{"compound": "Zn₄Ga₇O₄N₇HF", "space_group": "No. 31", "method": "HSE06+D3", "calculated energy band gap [eV]": 2.48}